DFT results

* interstitial H in amorphous In-Ga-Sn-O with an In:Ga:Sn atomic ratio of 1:1:1, Fermi energy at E$_{C}$, chemical potential set by ½H$_{2}$: HSE (remark: a learned potential made the glass; not checked against measurements) standard deviation over sites of the formation energy (charge +1) 0.27 eV, standard deviation over sites of the formation energy (charge -1, counting only the hydride at -1) 0.33 eV
* H_i defect in amorphous In-Ti oxide, cation ratio In:Ti = 5:1, Fermi energy at E$_{C}$, chemical potential set by ½H$_{2}$: HSE (remark: a learned potential made the glass; not checked against measurements; single trapped electrons weren't searched, and may be lower in hybrids; some of its traps are shallow in r2SCAN, and may ionise in a larger cell) standard deviation over sites of the formation energy (charge -1) 0.39 eV